Computed values

According to r2SCAN ΔSCF on r2SCAN+rVV10 geometries, a surface O atom (bonded to Si, and to Hf of the adsorbate; 0.3 Å below the adsorbate-free surface's top heavy atom) beside the adsorbed product of the step O-Hf(NEtMe)3* + Me2NNH2 → O-Hf(NEtMe)2(NHNMe2)* + HNEtMe (earlier: Hf(NEtMe)4 binds at O-H and loses NEtMe as HNEtMe) on α-cristobalite SiO2(101) with 4.9 single silanols per nm² (coverage 0.61 per nm²) (remark: its lab check passed, but had no case like this; the product may have lower forms) has a binding energy Eb of the oxygen 1s level with respect to the vacuum level of the surface without adsorbates (calibrated to one measured line) of 536.17 eV, an O 1s BE shift from the substrate signal of -1.80 eV, an initial-state term of ΔEB(O 1s) relative to the substrate line of -1.11 eV and an O 1s core-level shift from the substrate line (final-state part only) of -0.69 eV.